NiSi2 in I4/mcm, (100)-oriented surface, 11.0 Å thick layer
functional: r2SCAN
surface energy: 1.20 J/m2